{"compound": "MgYCuP2", "space_group": "P3m1", "method": "PBEsol", "GH [GPa]": 49.21, "E_Hill [GPa]": 122.7, "elastic modulus C11 [GPa]": 175.8, "elastic modulus C12 [GPa]": 51.26, "elastic modulus C13 [GPa]": 52.18, "elastic modulus C33 [GPa]": 95.17}
{"compound": "trigonal CoFeRe", "space_group": "P3m1", "method": "PET-OMat-S (machine-learned potential)", "GH [GPa]": 66.21, "E_Hill [GPa]": 176.9, "elastic modulus C11 [GPa]": 309.4, "elastic modulus C12 [GPa]": 166.9, "elastic modulus C13 [GPa]": 96.38, "elastic modulus C33 [GPa]": 293.5}
{"compound": "triclinic Ba₂SSe₂Te", "space_group": "P1", "method": "MACE-MPA-0 (machine-learned potential)", "GH [GPa]": 8.29, "E_Hill [GPa]": 22.44, "highest phonon frequency at q = 0 for the cell used in the calculation [cm-1]": 330.3, "ν_VRH": 0.354, "isotropic aggregate VP [km s⁻¹]": 2.822, "speed of sound (shear waves, polycrystal) [km s⁻¹]": 1.343}
{"compound": "tetragonal CrCu₂S₄", "space_group": "I4̄2m", "method": "LDA", "GH [GPa]": 25.19, "E_Hill [GPa]": 63.45, "elastic modulus C11 [GPa]": 137.2, "elastic modulus C12 [GPa]": 24.01, "elastic modulus C13 [GPa]": 22.00}
{"compound": "Y2PdAg", "space_group": "P4/mmm", "method": "PET-OMat-S (machine-learned potential)", "GH [GPa]": 25.79, "E_Hill [GPa]": 69.31, "elastic modulus C11 [GPa]": 94.36, "elastic modulus C12 [GPa]": 66.05, "elastic modulus C13 [GPa]": 57.69, "elastic modulus C33 [GPa]": 114.5}
{"compound": "monoclinic Ba₃Ca₂F₆Sr", "space_group": "C2/m", "method": "SevenNet-l3i5 (machine-learned potential)", "remark": "doubtful: it relaxed to a cell whose proportions differ from the given one's by over 8%", "GH [GPa]": 10.07, "E_Hill [GPa]": 27.74, "highest phonon frequency at q = 0 for the cell used in the calculation [cm-1]": 221.3, "ν_VRH": 0.378, "isotropic aggregate VP [km s⁻¹]": 3.903, "speed of sound (shear waves, polycrystal) [km s⁻¹]": 1.731}
{"compound": "NbRh3Al2", "space_group": "P4/mmm", "method": "SevenNet-0 (machine-learned potential)", "GH [GPa]": 48.11, "E_Hill [GPa]": 134.8, "elastic modulus C11 [GPa]": 282.2, "elastic modulus C12 [GPa]": 197.8, "elastic modulus C13 [GPa]": 203.2, "elastic modulus C33 [GPa]": 272.3}
{"compound": "rhombohedral GaIn₃P₂Sb₂", "space_group": "R3m", "method": "SevenNet-0 (machine-learned potential)", "GH [GPa]": 15.96, "E_Hill [GPa]": 42.51, "elastic modulus C11 [GPa]": 63.64, "elastic modulus C12 [GPa]": 30.77, "elastic modulus C13 [GPa]": 29.72, "elastic modulus C33 [GPa]": 72.01}
{"compound": "cubic MnRhSiTi", "space_group": "F4̄3m", "method": "PET-OMat-S (machine-learned potential)", "GH [GPa]": 118.1, "E_Hill [GPa]": 297.2, "elastic modulus C11 [GPa]": 382.4, "elastic modulus C12 [GPa]": 115.7, "elastic modulus C44 [GPa]": 109.0, "ν_VRH": 0.258}
{"compound": "monoclinic Mg₂MoO₈Sc₂W", "space_group": "C2/m", "method": "PBEsol", "remark": "not the ground state", "GH [GPa]": 55.78, "E_Hill [GPa]": 150.7, "ν_VRH": 0.351, "isotropic aggregate VP [km s⁻¹]": 6.527, "speed of sound (shear waves, polycrystal) [km s⁻¹]": 3.127, "Debye temperature from elastic wave velocities [K]": 465.7}
{"compound": "orthorhombic Au₄Rb₄SSe₃", "space_group": "Imm2", "method": "PET-OMAD-S (machine-learned potential)", "GH [GPa]": 6.11, "E_Hill [GPa]": 16.03, "highest phonon frequency at q = 0 for the cell used in the calculation [cm-1]": 325.2, "E_mix (ref. RbAuS and RbAuSe, both Cmcm) [meV per atom]": 1.052, "ν_VRH": 0.311, "isotropic aggregate VP [km s⁻¹]": 1.897}
{"compound": "W3Ti", "space_group": "P4/mmm", "method": "PET-OMAD-S (machine-learned potential)", "GH [GPa]": 74.03, "E_Hill [GPa]": 201.4, "elastic modulus C11 [GPa]": 339.3, "elastic modulus C12 [GPa]": 186.9, "elastic modulus C13 [GPa]": 192.3, "elastic modulus C33 [GPa]": 346.1}
{"compound": "cubic PtZr₃", "space_group": "Pm3̄n", "method": "HSE03", "GH [GPa]": 26.56, "E_Hill [GPa]": 74.89, "elastic modulus C11 [GPa]": 223.2, "elastic modulus C12 [GPa]": 96.37, "elastic modulus C44 [GPa]": 13.47, "ν_VRH": 0.410}
{"compound": "monoclinic CdCu₂STe₃Ti", "space_group": "Cm", "method": "PBEsol", "GH [GPa]": 12.68, "E_Hill [GPa]": 35.54, "ν_VRH": 0.402, "isotropic aggregate VP [km s⁻¹]": 3.677, "speed of sound (shear waves, polycrystal) [km s⁻¹]": 1.491}
{"compound": "trigonal SeTe₃Zn₄", "space_group": "P3m1", "method": "PET-OMat-S (machine-learned potential)", "GH [GPa]": 21.19, "E_Hill [GPa]": 54.93, "elastic modulus C11 [GPa]": 75.20, "elastic modulus C12 [GPa]": 34.74, "elastic modulus C13 [GPa]": 23.70, "elastic modulus C33 [GPa]": 89.30}
{"compound": "rhombohedral Al₃AsIn₄Sb₆", "space_group": "R3m", "method": "PET-OMAD-S (machine-learned potential)", "GH [GPa]": 22.30, "E_Hill [GPa]": 57.69, "elastic modulus C11 [GPa]": 78.74, "elastic modulus C12 [GPa]": 30.05, "elastic modulus C13 [GPa]": 28.57, "elastic modulus C33 [GPa]": 87.51}
{"compound": "cubic AuBeLiZr", "space_group": "F4̄3m", "method": "PBEsol", "GH [GPa]": 47.85, "E_Hill [GPa]": 126.7, "elastic modulus C11 [GPa]": 155.7, "elastic modulus C12 [GPa]": 102.0, "elastic modulus C44 [GPa]": 70.37}
{"compound": "triclinic Cs₂Mg₃S₈Zr₂", "space_group": "P1̄", "method": "MACE-MPA-0+D3(BJ) (machine-learned potential)", "GH [GPa]": 14.80, "E_Hill [GPa]": 36.98, "ν_VRH": 0.250, "isotropic aggregate VP [km s⁻¹]": 3.712, "speed of sound (shear waves, polycrystal) [km s⁻¹]": 2.144, "Debye temperature from elastic wave velocities [K]": 236.9}
{"compound": "rhombohedral Al₅N₂P₃", "space_group": "R3m", "method": "PET-OMat-S (machine-learned potential)", "GH [GPa]": 51.64, "E_Hill [GPa]": 132.2, "elastic modulus C11 [GPa]": 163.2, "elastic modulus C12 [GPa]": 55.49, "elastic modulus C13 [GPa]": 59.97, "elastic modulus C33 [GPa]": 241.1}
{"compound": "trigonal CCrTa", "space_group": "P3m1", "method": "MACE-MPA-0 (machine-learned potential)", "GH [GPa]": 97.26, "E_Hill [GPa]": 254.6, "elastic modulus C11 [GPa]": 404.6, "elastic modulus C12 [GPa]": 145.7, "elastic modulus C13 [GPa]": 146.9, "elastic modulus C33 [GPa]": 319.2}
{"compound": "tetragonal Ag₄OSe", "space_group": "P4mm", "method": "MACE-MPA-0 (machine-learned potential)", "GH [GPa]": 11.07, "E_Hill [GPa]": 29.11, "elastic modulus C11 [GPa]": 70.31, "elastic modulus C12 [GPa]": 23.38, "elastic modulus C13 [GPa]": 11.51, "elastic modulus C33 [GPa]": 28.96}
{"compound": "trigonal AlClHgS", "space_group": "P3m1", "method": "PET-MAD-S 1.6+D3(BJ) (machine-learned potential)", "GH [GPa]": 11.95, "E_Hill [GPa]": 30.59, "elastic modulus C11 [GPa]": 65.68, "elastic modulus C12 [GPa]": 22.27, "elastic modulus C13 [GPa]": 6.01, "elastic modulus C33 [GPa]": 30.26}
{"compound": "CdNbCu4", "space_group": "F-43m", "method": "PET-OMat-S (machine-learned potential)", "GH [GPa]": 46.92, "E_Hill [GPa]": 125.4, "elastic modulus C11 [GPa]": 168.6, "elastic modulus C12 [GPa]": 106.6, "elastic modulus C44 [GPa]": 61.95, "ν_VRH": 0.336}
{"compound": "tetragonal BiCs₂F₅O", "space_group": "I4mm", "method": "SevenNet-l3i5 (machine-learned potential)", "GH [GPa]": 4.86, "E_Hill [GPa]": 12.67, "elastic modulus C11 [GPa]": 16.98, "elastic modulus C12 [GPa]": 8.54, "elastic modulus C13 [GPa]": 7.53, "elastic modulus C33 [GPa]": 15.80}